{"compound": "MgSe", "space_group": "Pm-3n", "method": "r2SCAN+rVV10", "conduction-band effective mass [m_0]": 0.30}
{"compound": "YTa(PO4)2(SO4)", "space_group": "Cc", "method": "DFT (r2SCAN)", "conduction-band effective mass [m_0]": 5.20}
{"compound": "SrLa2O4", "space_group": "Fd-3m", "method": "DFT (r2SCAN)", "conduction-band effective mass [m_0]": 0.53}
{"compound": "BGeLiO4", "space_group": "#82", "method": "DFT (r2SCAN)", "conduction-band effective mass [m_0]": 0.60}
{"compound": "copper germanium selenide", "space_group": "#36", "method": "DFT (r2SCAN)", "conduction-band effective mass [m_0]": 0.07}
{"compound": "CsK2Mg2F7", "space_group": "I4/mmm", "method": "DFT (r2SCAN)", "conduction-band effective mass [m_0]": 0.60}
{"compound": "AsO2Tl", "space_group": "#9", "method": "r2SCAN+rVV10", "conduction-band effective mass [m_0]": 0.52}
{"compound": "Cs3F6Mo", "space_group": "#139", "method": "r2SCAN+U", "conduction-band effective mass [m_0]": 0.50}
{"compound": "HfP4Sr4", "space_group": "#218", "method": "r2SCAN+rVV10", "conduction-band effective mass [m_0]": 0.64}
{"compound": "As2PSbSr6", "space_group": "#14", "method": "r2SCAN+rVV10", "conduction-band effective mass [m_0]": 0.22}
{"compound": "Eu2InO7Sb", "space_group": "#74", "method": "DFT (r2SCAN)", "conduction-band effective mass [m_0]": 9.20}
{"compound": "SrC4O4·3H2O", "space_group": "#2", "method": "r2SCAN+rVV10", "conduction-band effective mass [m_0]": 3.60}
{"compound": "alpha-sodium aluminate", "space_group": "#166", "method": "DFT (r2SCAN)", "conduction-band effective mass [m_0]": 0.42}
{"compound": "F5NaNp", "space_group": "#15", "method": "DFT (r2SCAN)", "conduction-band effective mass [m_0]": 13.00}
{"compound": "Ba2OTe", "space_group": "#129", "method": "r2SCAN+rVV10", "conduction-band effective mass [m_0]": 0.39}
{"compound": "YMnInS3", "space_group": "Cmcm", "method": "DFT (r2SCAN)", "conduction-band effective mass [m_0]": 3.50}
{"compound": "GeNaO5P", "space_group": "#15", "method": "DFT (r2SCAN)", "conduction-band effective mass [m_0]": 0.57}
{"compound": "Cu2RbS4V", "space_group": "#40", "method": "DFT (r2SCAN)", "conduction-band effective mass [m_0]": 4.80}
{"compound": "MnIn2Zr2Se6", "space_group": "C2/m", "method": "r2SCAN+rVV10", "conduction-band effective mass [m_0]": 0.86}
{"compound": "WOF4", "space_group": "I4", "method": "r2SCAN+rVV10", "conduction-band effective mass [m_0]": 7.00}
{"compound": "Cd2O6SnZr", "space_group": "#146", "method": "DFT (r2SCAN)", "conduction-band effective mass [m_0]": 0.33}
{"compound": "Cu5O13Sc5", "space_group": "#1", "method": "DFT (r2SCAN)", "conduction-band effective mass [m_0]": 4.70}
{"compound": "BrCuHgS", "space_group": "#55", "method": "DFT (r2SCAN)", "conduction-band effective mass [m_0]": 0.26}
{"compound": "AcAlH6", "space_group": "#166", "method": "DFT (r2SCAN)", "conduction-band effective mass [m_0]": 0.32}